DFT results

r2SCAN+rVV10 gives a surface Pt atom (bonded to H and 9 Pt; level with the adsorbate-free surface's top heavy atom; one of 6 alike) beside reacted GeH4 (split into GeH (on Pt) and 3 × H (on Pt)) on clean (111) surface of platinum (0.94 nm⁻² coverage) (remark: other products may be lower) a bond distance R(Pt–H) of 1.86 Å, a lower end of the Pt–Pt bond-length range of 2.68 Å and a max. Pt-Pt bond distance of 2.86 Å.